Computed values

amorphous form of InGaZnO4, H atom (neighbours Ga at 1.59 Å (which has 3 O), In at 2.39 Å (5 O); nearest O at 2.30 and 2.60 Å) at an O vacancy holding one H (charge -1; as H on metal; the missing O was bonded to 1 In, 2 Ga and 1 Zn; nearest metals Ga at 1.8 Å, Ga at 2.1 Å, In at 2.3 Å, Zn at 2.4 Å and In at 3.7 Å)
functional: LAK on r2SCAN geometries
remark: such values missed their lab check, which had only other elements; a learned potential made the glass; metals trap two of the electrons, and in HSE06 such forms are almost never as stable as charge +1
C_Q (e²qQ/h) of ²H: 0.072 MHz
electric field gradient asymmetry parameter: 0.06